At the r2SCAN+rVV10 level, Cu2BeSiTe4 [I-42m] shows a modulus of rigidity (G) of 31.6 GPa, a modulus of elasticity of 81.0 GPa, a Poisson's coefficient ν of 0.28, a crystal density of 5.65 g cm⁻³, a bulk modulus −V(∂P/∂V) of 62.0 GPa and a universal anisotropy factor AU of 0.61.
According to r2SCAN meta-GGA, the Tm-Ni-Au compound TmNi4Au [F-43m] has a modulus of rigidity (G) of 77.2 GPa, a modulus of elasticity of 201 GPa, a Poisson's coefficient ν of 0.30, a crystal density of 12.3 g cm⁻³, a bulk modulus −V(∂P/∂V) of 168 GPa and a universal anisotropy factor AU of 0.04.